Computed values

1. monoclinic Si5GeN8 (space group Cc): PET-MAD-S 1.6 (machine-learned potential) ΔE_f -1.12 eV atom⁻¹
2. tetragonal GeBiSbTe4 (space group I-4m2): MACE-MPA-0 (machine-learned potential) ΔE_f -0.08 eV atom⁻¹
3. cubic Zn4VN4 (space group P-43m): MACE-MPA-0 (machine-learned potential) ΔE_f -0.04 eV atom⁻¹
4. WMoS4 (space group P-6m2): LDA ΔE_f -1.08 eV atom⁻¹